MS2 gives BaSr2Sb2 [P-3m1, No. 164] a theoretical Eg (direct) of 1.065 eV. evGW0@r²SCAN predicts that Rb2AgAsF6 [Fm-3m, No. 225] has a theoretical Eg (direct) of 5.758 eV. DD-PBE0+SOC predicts that BeSiP2 [I-42d] has a theoretical Eg (direct) of 1.781 eV. PBEsol gives InSbO4 [C2/m] a theoretical Eg (direct) of 1.166 eV.